Simulation summary

Compound & Case & Theory & Surface deformation energy [eV] & Energy cost of distorting the adsorbate from its free geometry to its adsorbed geometry [eV] & Interaction energy of the strained adsorbate and surface in the distortion/interaction analysis [eV] & Nonlocal dispersion contribution to the adsorption energy [eV] \\
\hline
bis(N,N'-diisopropylacetamidinato)cobalt adsorbed on α-cristobalite SiO2(101) with 4.9 single silanols per nm² & coverage 0.61 per nm², intact & r2SCAN+rVV10 & 0.18 & 0.09 & -1.48 & -0.64 \\